First-principles data

Crystal	Space group	System	Method	Remark	Result
bismuth sulfide bromide	P2₁/m	neutral Li interstitial, 24-atom simulation cell, with respect to the elemental phases	rVV10	-	formation energy -1.3 eV
Hg₇ZnTe₈	Amm2	neutral missing Hg atom (site 4 of 4), 32-atom simulation cell	DFT-HSE06	-	computed widest gap near the Fermi level 0.383 eV; computed gap between filled and empty levels 0.000 eV
Y₃CuZn₂	P4/mmm	-	BEEF-vdW	doubtful: it includes the strain energy of another functional's geometry	formation energy -0.3 eV/atom
YNiSn	P31m	substitutional As on the Sn site, 1/9 substitution	DFT-r2SCAN	-	lattice constant a 7.220 Å; lattice constant c 3.911 Å; mean distance from the doped site to its 4 nearest neighbours 2.648 Å; change in volume per atom -1.162 %
Ga₂TeS	P6₃mc	sheet, 4L	rVV10	doubtful	work function 4.3 eV
In₃Al₅N₈	Cm	substitutional Mg on the Al site (site 4 of 5), 1/10 substitution	DFT-PBEsol	doubtful	net spin moment of the cell 0.333 μB; largest spin moment on one atom 0.076 μB
(001) CaCo₄Sn₆ surface	I4̄2m	4.6 Å thick film	mBEEF	doubtful: it includes the strain energy of another functional's geometry	surface energy 1.2 J/m2
Ti₈N₄O	P4̄m2	neutral missing Ti atom (next to 1 N and 2 O), 26-atom simulation cell	DFT-r2SCAN	-	density of states within about 0.4 eV of the Fermi level 0.569 states/eV per atom